amorphous InGaZnO4 of low density (5.53 g/cm³), Ga atom (bonded to 4 O; 3.23 Å from the defect) at interstitial H (charge -1; as H on metal; nearest metals In at 1.9 Å, In at 2.0 Å, Zn at 2.2 Å, Ga at 3.2 Å and Zn at 3.3 Å) by DFT (r2SCAN) (remark: such values missed their lab check; a learned potential made the glass; usually not the lowest form at this charge) => quadrupole interaction constant C_Q of the ⁷¹Ga nucleus -10.4 MHz, quadrupole asymmetry parameter η 0.48